Simulation summary

formula, symmetry, case, theory, remark, vertical photoionization energy for electron emission from charge state -1 [eV], vertical emission energy for radiative hole capture at charge state -1 [eV]
alpha-alumina, No. 167, "interstitial W atom (W_i), M_tot = 0 μ_B at q = 0, M_tot = 1 μ_B at q = -1", HSE06, a lower electronic state was found; one charge is never the lowest (negative U); such energies were too low in their lab check, 3.80, 4.31